Q: What does PBEsol ΔSCF on r²SCAN+rVV10 geometries give for a surface O atom (bonded to Si, and to Si of the adsorbate; 0.4 Å below the adsorbate-free surface's top heavy atom) beside the adsorbed product of the step O-H* + SiPh(OMe)3 → O-Si(OMe)3* + C6H6 on amorphous SiO2 with 4.1 OH groups/nm² (adsorbate coverage of 0.69 per nm²) (remark: its lab check passed, but had no case like this; one small patch, and a learned potential made the glass; the surface is metastable, as it has a lower form; the product may have lower forms)?
A: The E_B(O 1s) (adsorbate-free surface E_vac = 0, calibrated to one experimental line) is 538.16 eV and the oxygen 1s core-electron binding energy shift (ΔCEBE) from the same level in the substrate is 0.00 eV.

Task: estimate the HSE06 ΔSCF on r²SCAN+rVV10 geometries result for a surface O atom (bonded to 2 H and Hf; donating an H bond to O; 1.1 Å below the adsorbate-free surface's top heavy atom) beside intact adsorbed TaCl5 on amorphous HfO2 with 6.7 OH per nm² (coverage 0.84 per nm²) (remark: its lab check passed, but had no case like this; one small patch, and a learned potential made the glass; a bond of the surface opens).
Answer: E_B(O 1s) (adsorbate-free surface E_vac = 0, calibrated to one experimental line) 538.10 eV and oxygen 1s core-electron binding energy shift (ΔCEBE) from the same level in the substrate 3.75 eV

Q: What does PBEsol ΔSCF on r²SCAN+rVV10 geometries give for an O atom (bonded to C and Ti, and to Al of the surface) of intact adsorbed Ti(OMe)4 on amorphous Al2O3 with 7.2 OH groups/nm² (adsorbate coverage of 0.90 per nm²) (remark: its lab check passed, but had no case like this; one small patch, and a learned potential made the glass; the surface is metastable, as it has a lower form)?
A: The E_B(O 1s) (adsorbate-free surface E_vac = 0, calibrated to one experimental line) is 537.63 eV and the oxygen 1s core-electron binding energy shift (ΔCEBE) from the same level in the substrate is 1.59 eV.